The band of the torsion of OH bonded to Si (one mode per cell) at the reacting site after the step O-H* + HfCl4 → O-HfCl3* + HCl on amorphous SiO2 with 4.1 OH per nm² (1.5 nm² cell) was studied in DFT (PBEsol) (remark: not checked against measurements; one small patch, and a learned potential made the glass; the product may have lower forms; less sure, as it couples to atoms that were held), where its out-of-plane IR intensity per cell equals 0.4 km/mol.
Within DFT (PBEsol), the band of the bend of SiH bonded to two Si and Sn (the higher in wavenumber of 2 such; one mode per cell) at the reacting site after the step H* + H* → H2(g) (at neighbouring atoms of two dimers in one row (Si-H and Sn-H)) on H-covered Si(001)-2×1 (2.4 nm² cell) (remark: not checked against measurements; the product may have lower forms) is found to have an out-of-plane IR intensity per cell of 0.0 km/mol.
The band of the scissor of NH2 bonded to Si (one mode per cell) at the reacting site after the step N-H* + SiMe3(NMe2) → N-SiMe3* + HNMe2 on β-Si$_3$N$_4$(10$\bar{1}$0) with surface densities of 4.5 nm⁻² for NH$_2$ and 4.5 nm⁻² for NH (1.3 nm² cell) was studied in HSE06-D3(BJ) (remark: not checked against measurements; the product may have lower forms), where its out-of-plane IR intensity per cell equals 8.0 km/mol.
The band of the scissor of NH2 bonded to two Mo (one mode per cell) at the reacting site before the step NH2* → NH* + H* (earlier: NH2 is adsorbed alone) on Mo(110) (clean) (1.1 nm² cell) was studied in rev-vdW-DF2 (remark: not checked against measurements), where its out-of-plane IR intensity per cell equals 31 km/mol.
The band of the bend of OH bonded to Ga and In (the lower in wavenumber of 2 such; one mode per cell) at the reacting site after the step O-ZrCl3* + H2O → O-ZrCl2(OH)* + HCl (earlier: ZrCl4 binds at O-H and loses Cl as HCl) on amorphous InGaZnO$_4$ surface model (OH coverage = 6.9 nm⁻²) (1.2 nm² cell) was studied in DFT (PBEsol) (remark: not checked against measurements; one small patch, and a learned potential made the glass; other bonds also changed, which the equation doesn't show; the product may have lower forms; rough, from few k-points), where its in-plane infrared intensity I$_x$ + I$_y$ per cell equals 46 km/mol.
Within DFT (PBEsol), the band of the antisymmetric Ti-O stretch of O bonded to three Ru and Ti (mixed with the Ru-O stretch of O bonded to three Ru and Ti; symmetric Ti-N stretch of N bonded to two C and Ti; one mode per cell) at the reacting site after the step Ti(NMe2)4 → Ti(NMe2)3* + NMe2* on Ru(0001) covered by a quarter monolayer of hcp-hollow O in a (2×2) structure (1.0 nm² cell) (remark: not checked against measurements; the product may have lower forms) is found to have an out-of-plane IR intensity per cell of 14 km/mol.